C$_{12}$H$_{13}$N$_{3}$O$_{3}$ (space group P$\bar{1}$) was studied in r²SCAN+rVV10, where its electron density-of-states effective mass equals 11 m₀, its N$_{C}$ (300 K) equals 8.6e+20 per cm³, its energy difference between the first and second conduction bands equals 0.08 eV, its m$_{h}$* equals 6.3 m₀, its m$_{h}$* (DOS) equals 7.1 m₀ and its effective density of states in the valence band at 300 K equals 4.8e+20 per cm³.
Within r²SCAN+rVV10, C$_{8}$H$_{12}$CdN$_{10}$O$_{2}$ (space group Cc) is found to have an electron density-of-states effective mass of 7.6 m₀, a N$_{C}$ (300 K) of 5.3e+20 per cm³, an energy difference between the first and second conduction bands of 0.00 eV, a m$_{h}$* of 15 m₀, a m$_{h}$* (DOS) of 11 m₀ and an effective density of states in the valence band at 300 K of 9.2e+20 per cm³.
CuGdS$_{2}$SrTe (space group Cmcm) was studied in r²SCAN+rVV10, where its electron density-of-states effective mass equals 1.1 m₀, its N$_{C}$ (300 K) equals 2.9e+19 per cm³, its energy of the next same-spin conduction band above the lowest conduction band equals 0.30 eV, its m$_{h}$* equals 0.58 m₀, its m$_{h}$* (DOS) equals 2.1 m₀ and its effective density of states in the valence band at 300 K equals 7.5e+19 per cm³.
CsF$_{6}$GeNa (space group Pbcm) was studied in r²SCAN, where its electron density-of-states effective mass equals 0.60 m₀, its N$_{C}$ (300 K) equals 1.2e+19 per cm³, its energy difference between the first and second conduction bands equals 0.87 eV, its m$_{h}$* equals 16 m₀, its m$_{h}$* (DOS) equals 15 m₀ and its effective density of states in the valence band at 300 K equals 1.5e+21 per cm³.
K$_{3}$O$_{3}$SeV (space group P2$_{1}$/m) was studied in r²SCAN, where its electron density-of-states effective mass equals 9.2 m₀, its N$_{C}$ (300 K) equals 7e+20 per cm³, its energy difference between the first and second conduction bands equals 0.00 eV, its m$_{h}$* equals 11 m₀, its m$_{h}$* (DOS) equals 12 m₀ and its effective density of states in the valence band at 300 K equals 1e+21 per cm³.
Within r²SCAN, Bi$_{2}$ClHoO$_{4}$ (space group P4/mmm) is found to have an electron density-of-states effective mass of 0.29 m₀, a N$_{C}$ (300 K) of 4e+18 per cm³, an energy difference between the first and second conduction bands of 2.29 eV, a m$_{h}$* of 1.1 m₀, a m$_{h}$* (DOS) of 2.0 m₀ and an effective density of states in the valence band at 300 K of 7.1e+19 per cm³.
Within r²SCAN, CsH$_{6}$PbRh (space group P3m1) is found to have an electron density-of-states effective mass of 2.7 m₀, a N$_{C}$ (300 K) of 1.1e+20 per cm³, an energy difference between the first and second conduction bands of 1.79 eV, a m$_{h}$* of 2.8 m₀, a m$_{h}$* (DOS) of 8.4 m₀ and an effective density of states in the valence band at 300 K of 6.1e+20 per cm³.
Within r²SCAN+rVV10, Ca$_{2}$Cl$_{7}$CsK$_{2}$ (space group I4/mmm) is found to have an electron density-of-states effective mass of 0.47 m₀, a N$_{C}$ (300 K) of 8e+18 per cm³, an energy difference between the first and second conduction bands of 0.14 eV, a m$_{h}$* of 5.8 m₀, a m$_{h}$* (DOS) of 6.2 m₀ and an effective density of states in the valence band at 300 K of 3.8e+20 per cm³.
EuF$_{6}$Ga (space group Fm$\bar{3}$m) was studied in r²SCAN, where its electron density-of-states effective mass equals 6.4 m₀, its N$_{C}$ (300 K) equals 4e+20 per cm³, its energy separation to the opposite-spin conduction band minimum equals 3.75 eV, its m$_{h}$* equals 17 m₀, its m$_{h}$* (DOS) equals 15 m₀ and its effective density of states in the valence band at 300 K equals 1.4e+21 per cm³.
Within r²SCAN+rVV10, (NH4)2SrFe(CN)6·2H2O (space group C2/c, No. 15) is found to have an electron density-of-states effective mass of 2.9 m₀, a N$_{C}$ (300 K) of 1.3e+20 per cm³, an energy difference between the first and second conduction bands of 0.01 eV, a m$_{h}$* of 11 m₀, a m$_{h}$* (DOS) of 7.3 m₀ and an effective density of states in the valence band at 300 K of 5e+20 per cm³.
LaNa$_{2}$Te$_{4}$Tm (space group P2/m) was studied in r²SCAN+rVV10, where its electron density-of-states effective mass equals 0.88 m₀, its N$_{C}$ (300 K) equals 2.1e+19 per cm³, its energy difference between the first and second conduction bands equals 0.05 eV, its m$_{h}$* equals 0.74 m₀, its m$_{h}$* (DOS) equals 1.1 m₀ and its effective density of states in the valence band at 300 K equals 2.9e+19 per cm³.
Within r²SCAN+rVV10, RbKIn2Te4 (space group I422) is found to have an electron density-of-states effective mass of 0.30 m₀, a N$_{C}$ (300 K) of 4.2e+18 per cm³, an energy difference between the first and second conduction bands of 1.86 eV, a m$_{h}$* of 0.75 m₀, a m$_{h}$* (DOS) of 2.2 m₀ and an effective density of states in the valence band at 300 K of 7.9e+19 per cm³.
SrGeF$_{6}$ (strontium hexafluorogermanate) (space group R$\bar{3}$) was studied in r²SCAN, where its electron density-of-states effective mass equals 0.64 m₀, its N$_{C}$ (300 K) equals 1.3e+19 per cm³, its energy difference between the first and second conduction bands equals 3.38 eV, its m$_{h}$* equals 15 m₀, its m$_{h}$* (DOS) equals 23 m₀ and its effective density of states in the valence band at 300 K equals 2.8e+21 per cm³.
Within r²SCAN, BeCdS$_{2}$ (space group P$\bar{4}$m2) is found to have an electron density-of-states effective mass of 0.26 m₀, a N$_{C}$ (300 K) of 3.3e+18 per cm³, an energy difference between the first and second conduction bands of 1.11 eV, a m$_{h}$* of 0.79 m₀, a m$_{h}$* (DOS) of 1.6 m₀ and an effective density of states in the valence band at 300 K of 5.3e+19 per cm³.
C$_{17}$H$_{20}$O$_{2}$ (space group P$\bar{1}$) was studied in r²SCAN+rVV10, where its electron density-of-states effective mass equals 10 m₀, its N$_{C}$ (300 K) equals 8.5e+20 per cm³, its energy difference between the first and second conduction bands equals 0.16 eV, its m$_{h}$* equals 5.5 m₀, its m$_{h}$* (DOS) equals 6.4 m₀ and its effective density of states in the valence band at 300 K equals 4.1e+20 per cm³.
Cs$_{3}$BO$_{3}$ (cesium orthoborate) (space group Pbam) was studied in r²SCAN, where its electron density-of-states effective mass equals 0.48 m₀, its N$_{C}$ (300 K) equals 8.3e+18 per cm³, its energy difference between the first and second conduction bands equals 0.38 eV, its m$_{h}$* equals 16 m₀, its m$_{h}$* (DOS) equals 13 m₀ and its effective density of states in the valence band at 300 K equals 1.2e+21 per cm³.
orthorhombic langbeinite-type dithallium dicadmium sulfate was studied in r²SCAN, where its electron density-of-states effective mass equals 5.3 m₀, its N$_{C}$ (300 K) equals 3e+20 per cm³, its energy difference between the first and second conduction bands equals 0.00 eV, its m$_{h}$* equals 13 m₀, its m$_{h}$* (DOS) equals 13 m₀ and its effective density of states in the valence band at 300 K equals 1.1e+21 per cm³.
Within r²SCAN+rVV10, C$_{12}$H$_{11}$ClN$_{2}$O$_{8}$ (space group C2/c) is found to have an electron density-of-states effective mass of 4.5 m₀, a N$_{C}$ (300 K) of 2.4e+20 per cm³, an energy difference between the first and second conduction bands of 0.05 eV, a m$_{h}$* (DOS) of 32 m₀, an effective density of states in the valence band at 300 K of 4.5e+21 per cm³ and an E(VB) − E(VB−1) of 0.00 eV.
ordered Ba$_{0.5}$Ca$_{0.5}$Se (space group R$\bar{3}$m) was studied in r²SCAN+rVV10, where its electron density-of-states effective mass equals 1.0 m₀, its N$_{C}$ (300 K) equals 2.6e+19 per cm³, its energy difference between the first and second conduction bands equals 2.69 eV, its m$_{h}$* equals 0.75 m₀, its m$_{h}$* (DOS) equals 0.75 m₀ and its effective density of states in the valence band at 300 K equals 1.6e+19 per cm³.
Within r²SCAN+rVV10, C5H5BClNO2 (space group P21/c) is found to have an electron density-of-states effective mass of 6.8 m₀, a N$_{C}$ (300 K) of 4.4e+20 per cm³, an energy difference between the first and second conduction bands of 0.00 eV, a m$_{h}$* of 16 m₀, a m$_{h}$* (DOS) of 15 m₀ and an effective density of states in the valence band at 300 K of 1.5e+21 per cm³.
Within r²SCAN+rVV10, C7H3AgN2O6 (space group P21/c, No. 14) is found to have an electron density-of-states effective mass of 2.8 m₀, a N$_{C}$ (300 K) of 1.2e+20 per cm³, an energy difference between the first and second conduction bands of 0.00 eV, a m$_{h}$* of 11 m₀, a m$_{h}$* (DOS) of 12 m₀ and an effective density of states in the valence band at 300 K of 9.9e+20 per cm³.
Within r²SCAN+rVV10, C$_{4}$H$_{6}$O$_{2}$S$_{2}$ (space group P$\bar{1}$) is found to have an electron density-of-states effective mass of 10 m₀, a N$_{C}$ (300 K) of 8.3e+20 per cm³, an energy difference between the first and second conduction bands of 0.49 eV, a m$_{h}$* of 8.1 m₀, a m$_{h}$* (DOS) of 7.8 m₀ and an effective density of states in the valence band at 300 K of 5.4e+20 per cm³.
Cl$_{2}$HNp (space group P6$_{3}$/mmc) was studied in r²SCAN+rVV10, where its electron density-of-states effective mass equals 15 m₀, its N$_{C}$ (300 K) equals 1.5e+21 per cm³, its energy of the next same-spin conduction band above the lowest conduction band equals 0.00 eV, its m$_{h}$* equals 14 m₀, its effective hole mass in the layer plane equals 9.3 m₀ and its m$_{h}$* (DOS) equals 18 m₀.
NpRb$_{3}$Se$_{8}$Y$_{3}$ (space group R$\bar{3}$m) was studied in r²SCAN+rVV10, where its electron density-of-states effective mass equals 6.1 m₀, its N$_{C}$ (300 K) equals 3.8e+20 per cm³, its energy of the next same-spin conduction band above the lowest conduction band equals 0.05 eV, its m$_{h}$* equals 5.6 m₀, its m$_{h}$* (DOS) equals 4.5 m₀ and its effective density of states in the valence band at 300 K equals 2.4e+20 per cm³.
Within r²SCAN, Cs$_{2}$S$_{2}$O$_{7}$ (caesium pyrosulfate) (space group C2/c) is found to have an electron density-of-states effective mass of 0.53 m₀, a N$_{C}$ (300 K) of 9.6e+18 per cm³, an energy difference between the first and second conduction bands of 1.04 eV, a m$_{h}$* (DOS) of 37 m₀, an effective density of states in the valence band at 300 K of 5.7e+21 per cm³ and an E(VB) − E(VB−1) of 0.00 eV.
Within r²SCAN+rVV10, I$_{2}$LaO$_{2}$Y (space group P4mm) is found to have an electron density-of-states effective mass of 2.2 m₀, a N$_{C}$ (300 K) of 8e+19 per cm³, an energy difference between the first and second conduction bands of 0.28 eV, a m$_{h}$* of 0.89 m₀, a m$_{h}$* (DOS) of 6.4 m₀ and an effective density of states in the valence band at 300 K of 4.1e+20 per cm³.
Within r²SCAN+rVV10, C4H5ClN2O4 (space group P21/c) is found to have an electron density-of-states effective mass of 9.1 m₀, a N$_{C}$ (300 K) of 6.9e+20 per cm³, an energy difference between the first and second conduction bands of 0.00 eV, a m$_{h}$* of 21 m₀, a m$_{h}$* (DOS) of 14 m₀ and an effective density of states in the valence band at 300 K of 1.3e+21 per cm³.
BaHgO$_{8}$Se$_{2}$ (space group R$\bar{3}$) was studied in r²SCAN, where its electron density-of-states effective mass equals 0.50 m₀, its N$_{C}$ (300 K) equals 8.8e+18 per cm³, its energy difference between the first and second conduction bands equals 2.34 eV, its m$_{h}$* equals 3.5 m₀, its m$_{h}$* (DOS) equals 7.6 m₀ and its effective density of states in the valence band at 300 K equals 5.2e+20 per cm³.
As$_{3}$PuZn$_{3}$ (space group R$\bar{3}$) was studied in r²SCAN, where its electron density-of-states effective mass equals 15 m₀, its N$_{C}$ (300 K) equals 1.5e+21 per cm³, its energy of the next same-spin conduction band above the lowest conduction band equals 0.00 eV, its m$_{h}$* equals 0.25 m₀, its m$_{h}$* (DOS) equals 0.38 m₀ and its effective density of states in the valence band at 300 K equals 5.8e+18 per cm³.
EuGd2O4 (space group Fd-3m) was studied in r²SCAN, where its electron density-of-states effective mass equals 1.1 m₀, its N$_{C}$ (300 K) equals 3.1e+19 per cm³, its energy of the next same-spin conduction band above the lowest conduction band equals 0.00 eV, its m$_{h}$* equals 42 m₀, its m$_{h}$* (DOS) equals 42 m₀ and its effective density of states in the valence band at 300 K equals 6.7e+21 per cm³.
Within r²SCAN, Ga$_{2}$HfMgO$_{6}$ (space group R3) is found to have an electron density-of-states effective mass of 0.39 m₀, a N$_{C}$ (300 K) of 6e+18 per cm³, an energy difference between the first and second conduction bands of 1.80 eV, a m$_{h}$* of 5.2 m₀, a m$_{h}$* (DOS) of 12 m₀ and an effective density of states in the valence band at 300 K of 1.1e+21 per cm³.
Within r²SCAN, Ba$_{2}$CaMg$_{2}$O$_{16}$Si$_{4}$Sr$_{3}$ (space group P3m1) is found to have an electron density-of-states effective mass of 0.44 m₀, a N$_{C}$ (300 K) of 7.3e+18 per cm³, an energy difference between the first and second conduction bands of 0.39 eV, a m$_{h}$* of 5.7 m₀, a m$_{h}$* (DOS) of 8.4 m₀ and an effective density of states in the valence band at 300 K of 6.2e+20 per cm³.